When an O atom (bonded to 4 In; 3.25 Å from the defect) at an O vacancy holding two H (charge 0; as two H on metals; the missing O was bonded to 3 In; nearest metals In at 2.1 Å, In at 2.2 Å, In at 2.2 Å, In at 3.0 Å and In at 3.4 Å) in amorphous In-Ga-Zn oxide (In:Ga:Zn = 4:1:1) is calculated with HSE06 on r2SCAN geometries (remark: such values missed their lab check; a learned potential made the glass), the ¹⁷O NMR quadrupolar coupling parameter C_Q is -3.30 MHz.
When an O atom (bonded to 3 Ga; 2.97 Å from the defect) at an O vacancy with one H 2.8 Å away (charge -1; as H on metal; the missing O was bonded to 3 Ga; the metals nearest to the vacant site are Ga at 1.5 Å, Ga at 1.7 Å, Ga at 2.2 Å, Ga at 3.2 Å and Ga at 3.3 Å) in In-Ga-O in the amorphous phase (In:Ga at. ratio 1:5) is calculated with r²SCAN (remark: such values missed their lab check; a learned potential made the glass; metals trap two of the electrons, and in HSE06 such forms are almost never as stable as charge +1), the ¹⁷O NMR quadrupolar coupling parameter C_Q is 4.74 MHz and the EFG asymmetry parameter η is 0.37.
When an O atom (neighbours Ga at 1.80 Å (which has 4 O), Ga at 1.84 Å (3 O); 3.79 Å from the defect) at an O vacancy holding one H (charge -1; as H on metal; the missing O was bonded to 3 Ga; nearest metals Ga at 1.9 Å, Ga at 2.0 Å, Ga at 2.5 Å, Ga at 2.9 Å and Zn at 3.0 Å) in Ga-Zn-O in the amorphous phase (Ga:Zn at. ratio 5:1) is calculated with r²SCAN (remark: such values missed their lab check; a learned potential made the glass; metals trap two of the electrons; includes a lasting rearrangement of the glass), the ¹⁷O NMR quadrupolar coupling parameter C_Q is 5.24 MHz and the EFG asymmetry parameter η is 0.85.
We ran LAK on r2SCAN geometries on an O atom (bonded to 1 In and 2 Ga; 3.43 Å from the defect) at an O vacancy holding one H (charge -1; as H on metal; the missing O was bonded to 1 In and 2 Ga; nearest metals Ga at 1.7 Å, Ga at 2.1 Å, Ga at 2.5 Å, In at 3.2 Å and In at 3.4 Å) in amorphous oxide with a metal composition of In:Ga:Zn = 1:2:1 (remark: such values missed their lab check; a learned potential made the glass; metals trap two of the electrons, and in HSE06 such forms are almost never as stable as charge +1; includes a lasting rearrangement of the glass) and found that its ¹⁷O NMR quadrupolar coupling parameter C_Q is 5.11 MHz.
When an O atom (bonded to 2 In and 1 Zn; to 2 In and 2 Zn without the defect; 3.46 Å from the defect) at interstitial H (charge +1; as a hydroxyl; nearest metals Zn at 2.4 Å, In at 2.6 Å, In at 2.8 Å, In at 2.8 Å and In at 3.4 Å) in In-Zn-O in the amorphous phase (In:Zn at. ratio 2:1) is calculated with r²SCAN (remark: such values missed their lab check; a learned potential made the glass; includes a lasting rearrangement of the glass), the ¹⁷O NMR quadrupolar coupling parameter C_Q is 4.86 MHz and the EFG asymmetry parameter η is 0.23.
When an O atom (bonded to 3 In and 1 Zn; 3.67 Å from the defect) at interstitial H (charge +1; as a hydroxyl; nearest metals In at 2.7 Å, In at 2.8 Å, Zn at 2.9 Å, Zn at 2.9 Å and Ga at 3.1 Å) in amorphous In-Ga-Zn oxide (In:Ga:Zn = 1:1:2) is calculated with r²SCAN (remark: such values missed their lab check; a learned potential made the glass), the ¹⁷O NMR quadrupolar coupling parameter C_Q is -2.14 MHz and the EFG asymmetry parameter η is 0.50.
We ran LAK on r2SCAN geometries on an O atom (bonded to 3 Ga; 3.98 Å from the defect) at interstitial H (charge -1; as H on metal; nearest metals Ga at 1.5 Å, Ga at 1.7 Å, Ga at 2.9 Å, In at 3.0 Å and In at 3.3 Å) in In-Ga-O in the amorphous phase (In:Ga at. ratio 1:1) (remark: such values missed their lab check; a learned potential made the glass; usually not the lowest form at this charge) and found that its ¹⁷O NMR quadrupolar coupling parameter C_Q is 4.29 MHz.
When an O atom (bonded to 2 Ga and 2 Zn; 3.24 Å from the defect) at an O vacancy holding two H (charge +2; as one H on metal and a hydroxyl; the missing O was bonded to 2 Ga and 1 Zn; nearest metals Ga at 1.8 Å, Zn at 2.2 Å, Ga at 2.9 Å, Zn at 3.1 Å and Ga at 3.2 Å) in Ga-Zn-O in the amorphous phase (Ga:Zn at. ratio 1:1) is calculated with HSE06 on r2SCAN geometries (remark: such values missed their lab check; a learned potential made the glass; the sign means little, as η is near 1), the ¹⁷O NMR quadrupolar coupling parameter C_Q is 4.06 MHz.
We ran r²SCAN on an O atom (bonded to 3 Ga; 2.88 Å from the defect) at an O vacancy holding one H (charge -1; as H on metal; the missing O was bonded to 3 Ga; nearest metals Ga at 1.9 Å, Ga at 2.1 Å, Ga at 2.4 Å, Ga at 2.7 Å and Ga at 3.4 Å) in In-Ga-O in the amorphous phase (In:Ga at. ratio 1:2) (remark: such values missed their lab check; a learned potential made the glass; it may ionize in a larger cell; metals trap two of the electrons, and in HSE06 such forms are almost never as stable as charge +1) and found that its ¹⁷O NMR quadrupolar coupling parameter C_Q is 5.58 MHz and its EFG asymmetry parameter η is 0.08.
We ran HSE06 on r2SCAN geometries on an O atom (bonded to 3 In and 1 Ga; 3.40 Å from the defect) at an O vacancy with one H 3.5 Å away (charge -1; as H on metal; the missing O was bonded to 3 In and 1 Ga; the metals nearest to the vacant site are In at 1.6 Å, In at 1.8 Å, In at 2.2 Å, Zn at 3.5 Å and Ga at 3.6 Å) in amorphous InGaZnO₄ (remark: such values missed their lab check; a learned potential made the glass; metals trap two of the electrons, and in HSE06 such forms are almost never as stable as charge +1) and found that its ¹⁷O NMR quadrupolar coupling parameter C_Q is 1.69 MHz.
When an O atom (bonded to 2 In and 2 Ga; 3.39 Å from the defect) at an O vacancy holding two H (charge +2; as one H on metal and a hydroxyl; the missing O was bonded to 4 In; nearest metals In at 2.1 Å, In at 2.5 Å, In at 2.6 Å, In at 3.1 Å and In at 3.7 Å) in amorphous In-Ga-Zn oxide (In:Ga:Zn = 3:1:1) is calculated with LAK on r2SCAN geometries (remark: such values missed their lab check; a learned potential made the glass; the sign means little, as η is near 1), the ¹⁷O NMR quadrupolar coupling parameter C_Q is -1.13 MHz.
When an O atom (bonded to 3 Ga; 3.59 Å from the defect) at interstitial H (charge +1; as a hydroxyl; nearest metals Ga at 2.4 Å, Ga at 2.4 Å, Ga at 2.8 Å, Ga at 3.0 Å and Ga at 3.3 Å) in amorphous Ga₂O₃ is calculated with LAK on r2SCAN geometries (remark: such values missed their lab check; a learned potential made the glass), the ¹⁷O NMR quadrupolar coupling parameter C_Q is 5.37 MHz.
When an O atom (bonded to 1 In and 2 Ga at 1.89 to 2.18 Å) in amorphous In-Ga-Zn oxide (In:Ga:Zn = 3:2:1) (defect-free, quenched sample 6) is calculated with LAK on r2SCAN geometries (remark: such values missed their lab check; a learned potential made the glass), the ¹⁷O NMR quadrupolar coupling parameter C_Q is 4.07 MHz.
We ran LAK on r2SCAN geometries on an O atom (bonded to 2 Ga and 2 Zn at 1.84 to 2.25 Å) in amorphous In-Ga-Zn oxide (In:Ga:Zn = 1:1:4) (defect-free, quenched sample 6) (remark: such values missed their lab check; a learned potential made the glass) and found that its ¹⁷O NMR quadrupolar coupling parameter C_Q is -3.74 MHz.
We ran LAK on r2SCAN geometries on an O atom (bonded to 3 In and 1 Ga; 3.22 Å from the defect) at an O vacancy (charge 0; the missing O was bonded to 3 In and 1 Zn; nearest metals In at 1.8 Å, Zn at 2.1 Å, In at 2.3 Å, In at 2.3 Å and Ga at 3.3 Å) in amorphous oxide with a metal composition of In:Ga:Zn = 2:1:1 (remark: such values missed their lab check; a learned potential made the glass) and found that its ¹⁷O NMR quadrupolar coupling parameter C_Q is -1.58 MHz.
We ran r²SCAN on an O atom (bonded to 4 Zn; 3.90 Å from the defect) at interstitial H (charge -1; as H on metal; nearest metals Zn at 1.6 Å, Zn at 1.7 Å, Zn at 3.1 Å, Zn at 3.5 Å and Ga at 3.5 Å) in amorphous Ga-Zn oxide (Ga:Zn = 1:5) (remark: such values missed their lab check; a learned potential made the glass; usually not the lowest form at this charge; includes a lasting rearrangement of the glass) and found that its ¹⁷O NMR quadrupolar coupling parameter C_Q is -2.05 MHz and its EFG asymmetry parameter η is 0.66.
When an O atom (bonded to 2 Ga and 2 Zn; to 1 Ga and 2 Zn without the defect; 2.64 Å from the defect) at interstitial H (charge -1; as H on metal; nearest metals Zn at 1.6 Å, Zn at 1.8 Å, Ga at 2.5 Å, Zn at 3.1 Å and Zn at 3.3 Å) in amorphous oxide with a metal composition of In:Ga:Zn = 1:3:6 is calculated with LAK on r2SCAN geometries (remark: such values missed their lab check; a learned potential made the glass; usually not the lowest form at this charge), the ¹⁷O NMR quadrupolar coupling parameter C_Q is -2.14 MHz.
When an O atom (of a hydroxyl; neighbours Ga at 2.00 Å (which has 3 O), Zn at 2.07 Å (5 O), Zn at 2.23 Å (4 O); H at 0.986 Å; 0.99 Å from the defect) at interstitial H (charge -1; as a hydroxyl; nearest metals Zn at 2.4 Å, Ga at 2.4 Å, Ga at 2.4 Å, Zn at 2.5 Å and Ga at 2.6 Å) in Ga-Zn-O in the amorphous phase (Ga:Zn at. ratio 2:1) is calculated with HSE06 on r2SCAN geometries (remark: such values missed their lab check; a learned potential made the glass; metals trap two of the electrons; includes a lasting rearrangement of the glass), the ¹⁷O NMR quadrupolar coupling parameter C_Q is -4.87 MHz and the EFG asymmetry parameter η is 0.67.
When an O atom (bonded to 1 Ga and 3 Zn; 3.32 Å from the defect) at interstitial H (charge -1; as a hydroxyl; nearest metals Zn at 2.4 Å, Zn at 2.5 Å, Ga at 2.6 Å, Zn at 2.7 Å and Ga at 3.2 Å) in amorphous Ga-Zn oxide (Ga:Zn = 1:2) is calculated with LAK on r2SCAN geometries (remark: such values missed their lab check; a learned potential made the glass; the structure isn't a minimum in HSE06; metals trap two of the electrons, and in HSE06 such forms are almost never as stable as charge +1; includes a lasting rearrangement of the glass), the ¹⁷O NMR quadrupolar coupling parameter C_Q is -2.60 MHz.
When an O atom (of a hydroxyl; neighbours In at 2.16 Å (which has 6 O), In at 2.22 Å (5 O); H at 0.978 Å; 0.98 Å from the defect) at interstitial H (charge -1; as a hydroxyl; nearest metals Zn at 2.5 Å, In at 2.6 Å, In at 2.8 Å, Zn at 2.8 Å and In at 3.5 Å) in amorphous In-Zn oxide (In:Zn = 1:1) is calculated with HSE06 on r2SCAN geometries (remark: such values missed their lab check; a learned potential made the glass; it may ionize in a larger cell; metals trap two of the electrons, and in HSE06 such forms are almost never as stable as charge +1; includes a lasting rearrangement of the glass), the ¹⁷O NMR quadrupolar coupling parameter C_Q is -5.65 MHz and the EFG asymmetry parameter η is 0.86.
When an O atom (bonded to 1 In and 2 Ga; 2.80 Å from the defect) at interstitial H (charge -1; as a hydroxyl; nearest metals Ga at 2.3 Å, Ga at 2.4 Å, In at 2.8 Å, In at 3.0 Å and In at 3.1 Å) in In-Ga-O in the amorphous phase (In:Ga at. ratio 3:1) is calculated with r²SCAN (remark: such values missed their lab check; a learned potential made the glass; it may ionize in a larger cell; metals trap two of the electrons, and in HSE06 such forms are almost never as stable as charge +1), the ¹⁷O NMR quadrupolar coupling parameter C_Q is -4.16 MHz and the EFG asymmetry parameter η is 0.24.
When an O atom (bonded to 1 In, 1 Ga and 2 Zn; 2.41 Å from the defect) at an O vacancy with one H 2.7 Å away (charge -1; as H on metal; the missing O was bonded to 2 In and 2 Zn; the metals nearest to the vacant site are In at 1.7 Å, Zn at 1.9 Å, In at 2.0 Å, Zn at 2.7 Å and Ga at 3.6 Å) in amorphous In-Ga-Zn oxide (In:Ga:Zn = 5:1:6) is calculated with HSE06 on r2SCAN geometries (remark: such values missed their lab check; a learned potential made the glass; it may ionize in a larger cell; metals trap two of the electrons, and in HSE06 such forms are almost never as stable as charge +1), the ¹⁷O NMR quadrupolar coupling parameter C_Q is 2.31 MHz.
We ran r²SCAN on an O atom (of a hydroxyl; neighbours In at 2.08 Å (which has 6 O), In at 2.13 Å (6 O), Zn at 2.15 Å (5 O); H at 1.005 Å; 1.01 Å from the defect) at interstitial H (charge +1; as a hydroxyl; nearest metals In at 2.5 Å, Ga at 2.5 Å, In at 2.6 Å, In at 2.7 Å and Zn at 2.8 Å) in amorphous oxide with a metal composition of In:Ga:Zn = 3:1:2 (remark: such values missed their lab check; a learned potential made the glass) and found that its ¹⁷O NMR quadrupolar coupling parameter C_Q is -4.28 MHz and its EFG asymmetry parameter η is 0.60.
We ran LAK on r2SCAN geometries on an O atom (bonded to 1 In, 2 Ga and 1 Zn at 1.94 to 2.24 Å) in amorphous oxide with a metal composition of In:Ga:Zn = 2:3:1 (quenched, defect-free, sample ID 5) (remark: such values missed their lab check; a learned potential made the glass) and found that its ¹⁷O NMR quadrupolar coupling parameter C_Q is -1.01 MHz.
We ran HSE06 on r2SCAN geometries on an O atom (bonded to 1 In and 3 Zn; 3.31 Å from the defect) at an O vacancy (charge 0; the missing O was bonded to 1 In, 1 Ga and 1 Zn; nearest metals Ga at 1.7 Å, Zn at 1.7 Å, In at 2.2 Å, In at 3.0 Å and Zn at 3.3 Å) in amorphous In-Ga-Zn oxide (In:Ga:Zn = 2:1:3) (remark: such values missed their lab check; a learned potential made the glass) and found that its ¹⁷O NMR quadrupolar coupling parameter C_Q is -1.55 MHz.
We ran r²SCAN on an O atom (bonded to 2 In and 1 Ga; 3.39 Å from the defect) at an O vacancy with one H 3.1 Å away (charge -1; as H on metal; the missing O was bonded to 3 Ga; the metals nearest to the vacant site are Ga at 1.6 Å, Ga at 2.3 Å, Ga at 2.6 Å, Ga at 3.0 Å and Zn at 3.2 Å) in amorphous oxide with a metal composition of In:Ga:Zn = 1:4:1 (remark: such values missed their lab check; a learned potential made the glass; it may ionize in a larger cell; metals trap two of the electrons, and in HSE06 such forms are almost never as stable as charge +1; includes a lasting rearrangement of the glass) and found that its ¹⁷O NMR quadrupolar coupling parameter C_Q is 5.79 MHz and its EFG asymmetry parameter η is 0.22.
When an O atom (neighbours Zn at 1.95 Å (which has 3 O), In at 2.08 Å (5 O), In at 2.11 Å (6 O), In at 2.34 Å (6 O); 2.98 Å from the defect) at interstitial H (charge -1; as H on metal; nearest metals Zn at 1.7 Å, In at 2.2 Å, In at 2.4 Å, Zn at 3.1 Å and In at 3.1 Å) in In-Zn-O in the amorphous phase (In:Zn at. ratio 5:1) is calculated with HSE06 on r2SCAN geometries (remark: such values missed their lab check; a learned potential made the glass; usually not the lowest form at this charge; includes a lasting rearrangement of the glass), the ¹⁷O NMR quadrupolar coupling parameter C_Q is 1.72 MHz and the EFG asymmetry parameter η is 0.78.
When an O atom (bonded to 4 Zn; 2.67 Å from the defect) at interstitial H (charge -1; as a hydroxyl; nearest metals Zn at 2.4 Å, Zn at 2.4 Å, Zn at 2.4 Å, Zn at 2.6 Å and Zn at 2.7 Å) in In-Zn-O in the amorphous phase (In:Zn at. ratio 1:5) is calculated with LAK on r2SCAN geometries (remark: such values missed their lab check; a learned potential made the glass; metals trap two of the electrons, and in HSE06 such forms are almost never as stable as charge +1; includes a lasting rearrangement of the glass), the ¹⁷O NMR quadrupolar coupling parameter C_Q is 0.74 MHz.